Simulation summary

- hexagonal boron nitride, Mg–O defect pair (MgB–ON), at the measured lattice, charge +1, spin 1/2, about Cs symmetry, nucleus: B with 3 N at 1.42 to 1.45 Å, 1.42 Å from the atom with the most spin, mean of 2 alike: HSE ¹¹B nuclear quadrupole coupling eQV_zz/h 3.77 MHz, asymmetry parameter η 0.08, site spin magnetisation (Voronoi-cell integration) 0.000 electrons, s contribution to the site's PAW-sphere spin magnetisation -0.002 electrons, p-projected spin magnetization within the atom's PAW sphere -0.004 electrons